Computed values

rhombohedral SbAlO3 in R3m, No. 160 by HSE06 => volume 11.4 Å³ per atom
tetragonal CsClF(110) surface in I4/mmm, No. 139, 9.0 Å film by HSE06 => surface energy 0.09 J/m²
tetragonal europium dicarbide (EuC2) in I4/mmm, No. 139, (100) surface, 5.7 Å film by HISS => net moment 2.30 μB per atom
cubic Ba-Sr-Ca compound Ba2SrCa(110) surface in F-43m, No. 216, 6.6 Å film by PBEsol => surface energy 0.38 J/m²